formula & space group & functional & formation energy per atom [eV per atom] \\
\hline
MgAg2GeSe4 & #39 & r2SCAN & -0.5 \\